Crystal & Space group & System & Method & Remark & Result \\
\hline
TaH₂ (tantalum dihydride) & #225 & (111) facet, 10.4 Å film & r2SCAN & - & D(E) averaged from about 0.2 eV below to about 0.2 eV above EF 0.438 states/eV per atom \\
SnPb₃S₄ & #38 & point defect Sn(S)× (next to 5 Pb), 24-atom cell & revTPSS & - & M_tot per cell 1.912 Bohr magnetons; max. atomic spin moment ms 0.522 Bohr magnetons \\
BiSb₂GaTe₆ & #8 & isolated sheet, 3 layers & HSE06+D3 & - & EA 4.27 eV \\
FeLa₂LiO₆ & #148 & point defect Br(Fe), 1 in 4 & HSE06 & not the ground state & calculated largest eigenvalue gap in the neighborhood of the Fermi level 1.416 eV; calculated highest occupied to lowest unoccupied eigenvalue gap 1.416 eV; M_tot per cell 9 Bohr magnetons; max. atomic spin moment ms 2.751 Bohr magnetons \\